Simulation summary

At the HSE06 hybrid DFT level, Ba2O4Pt [Cmmm] shows a calculated direct band gap of 2.203 eV. At the MACE-MPA-0 (machine-learned potential) level, Cu4RuTa [F-43m] shows a bulk modulus K of 204 GPa. According to MS-B86bl, Ag2BC2 [I4/mmm] (with the lattice vectors of Mg2BC2) has an average DOS within approximately ±0.2 eV of the Fermi level of 0.504 states/eV per atom. According to DFT-LDA, Br3FK2V [Immm] (remark: not the ground state) has an average DOS within approximately ±0.2 eV of the Fermi level of 0.336 states/eV per atom, a spin polarization near the Fermi level of 100 % and a maximum atom-resolved spin moment of 3.041 Bohr magnetons.